formula & symmetry & case & theory & work function [eV] & lab value \\
\hline
Sr₃Mg₂In & #164 & (112̄0) slab, Sr₃Mg₂In termination above Sr₃Mg₂In & DFT (r2SCAN) & 2.86 & - \\
hexagonal TiB₂ & - & (0001) slab, 2 B termination above Ti & DFT (r2SCAN) & 6.21 & TiB2 (P6/mmm): work function 4.19 eV \\